Computed values

According to PBEsol, Rh7Co2 (P-31m) (remark: not the ground state) has an energy of formation of 0.06 eV/atom.
According to r2SCAN, the La1 Lu1 O2(11-20) surface (R-3m) (6.7 Å film) has a surface energy of 1.53 J/m2.
According to vdW-DF2, the Cu1 Ru6 Ta5(001) surface (Immm) (6.6 Å film) has a density of states within about 0.2 eV of the Fermi level of 0.921 states/eV per atom.
According to vdW-DF2, Mo substituting for Mn (Mo_Mn) in As1 Fe1 Mn1 (F-43m) (1 in 8) (remark: doubtful) has a density of states within about 0.4 eV of the Fermi level of 0.660 states/eV per atom, a spin polarisation near the Fermi level of 84.78 %, a net spin moment of the cell of 15 μB and a largest spin moment on one atom of 2.770 μB.
At the HSE06 level, Ba2AgLiTe2F2 (P-4m2) shows a lattice constant a of 4.520 Å, a lattice constant c of 9.778 Å, a density of 5.675 g/cm³, a mean distance to the nearest neighbour of 2.761 Å and a mean distance from Ag to its 8 nearest neighbours of 3.022 Å.
At the r2SCAN level, the Al1 C1 Nb1(110) surface (P4/nmm) (11.1 Å film) shows a calculated band gap of 0.00 eV.
According to r2SCAN, Al3 As2 In2 P3 (Imm2) has an energy of formation of -0.55 eV/atom.
At the r2SCAN level, Sn substituting for Zn (Sn_Zn) in Au3 Y4 Zn1 (P4/mmm) (1 in 4) shows a density of states within about 0.4 eV of the Fermi level of 0.599 states/eV per atom.
At the SOGGA11-X level, Au substituting for Ge (Au_Ge) (6-fold site) in orthorhombic CaGe2O5 (1 in 8) shows a calculated widest gap near the Fermi level of 3.853 eV, a calculated gap between filled and empty levels of 3.853 eV, a net spin moment of the cell of 1 μB and a largest spin moment on one atom of 0.368 μB.
According to HSE06, the (001) surface of BaPt4B4 (I4/m) (5.3 Å film) (remark: doubtful: it includes the strain energy of another functional's geometry) has a surface energy of 1.38 J/m2.
At the PBEsol+DMFT level, the Sn2 V1(0001) surface (P6222) (9.7 Å film) shows a largest lasting moment of a d shell in the paramagnet of 2.895 μB and a largest instantaneous moment of a d shell of 3.242 μB.
At the LDA level, the Cu1 Ga1 Pt2(100) surface (I4/mmm) (9.9 Å film) shows a work function of 5.15 eV.